Computed values

According to r2SCAN+rVV10, (2,4-dimethylpentadienyl)(ethylcyclopentadienyl)ruthenium adsorbed on a full inhibitor layer of bis(dimethylamino)dimethylsilane (bound by SiMe2(NMe2)2 → SiC6H17N2* + ½ H2; 1.9 per nm²), less one molecule per cell, on bare Ru(0001) (1.57 nm² cell) has a shortest distance from the molecule's H to the surface's Ru of 2.31 angstrom, a vertical distance of the precursor's Ru above the undisturbed layer's highest heavy atom of -0.1 angstrom and a net Bader charge on the adsorbed molecule of -0.08 e.